Calculated properties

According to mBEEF, SnPdAg2 in P4/mmm (remark: doubtful: the cell and its end members may not have kept one structure) has a mixing energy relative to Pd3Sn and Ag3Sn in the Pm-3m structure of -1.290 meV/atom.

At the DFT (LDA) level, AgPd2Sn in P4/mmm (remark: doubtful: the cell and its end members may not have kept one structure) shows a mixing energy relative to Pd3Sn and Ag3Sn in the Pm-3m structure of -6.180 meV/atom.